DFT results

1. Nb12PbSe16 (P-1): r2SCAN+rVV10 volume 20.9 Å³ per atom
2. InRu3Co (Cm): r2SCAN volume 14.6 Å³ per atom
3. FeGe8As7Te20 (Cm), spin polarization neglected: r2SCAN+rVV10 volume 26.7 Å³ per atom
4. HfY4N5 (I4/m): r2SCAN+rVV10 volume 13.8 Å³ per atom
5. Al2Ca3P4 (C2/c): r2SCAN+rVV10 volume 22.1 Å³ per atom
6. Ag8Cd4Si4SeS15 (Cm): r2SCANh volume 22.4 Å³ per atom
7. Sc17Cu18BiO36 (P-3m1): r2SCANh volume 12.9 Å³ per atom
8. Ti3O16C5 (P1): r2SCANh volume 11.4 Å³ per atom
9. MnY3B7 (Cmcm): r2SCAN volume 11.5 Å³ per atom
10. RhTa2H2 (I4/mmm): PBEsol volume 10.7 Å³ per atom
11. GaZrHf2N (Cmcm): r2SCAN+rVV10 volume 16.4 Å³ per atom
12. TiF (Fm-3m): r2SCAN volume 13.0 Å³ per atom